Q: What does r2SCAN+rVV10 give for BaTaTe3 (space group P63/mmc)?
A: The Ta EFG V_zz is -25.13 10²¹ V/m², the Ta quadrupolar asymmetry parameter η_Q is 0.00, the highest ¹⁸¹Ta NQR frequency is 412.8 MHz and the C_Q(¹⁸¹Ta) is 1926.4 MHz.

Q: What does r2SCAN+rVV10 give for Ta₄AsTe₄ (space group P4/mcc)?
A: The Ta EFG V_zz is 26.07 10²¹ V/m², the Ta quadrupolar asymmetry parameter η_Q is 0.11, the highest ¹⁸¹Ta NQR frequency is 427.7 MHz and the C_Q(¹⁸¹Ta) is 1998.4 MHz.

Q: What does r2SCAN+rVV10 give for TaNiPt₂ (space group I4/mmm) (element: Ta)?
A: The Ta EFG V_zz is -7.86 10²¹ V/m², the Ta quadrupolar asymmetry parameter η_Q is 0.00, the C_Q(¹⁸¹Ta) is 602.78 MHz and the highest ¹⁸¹Ta NQR frequency is 129.17 MHz.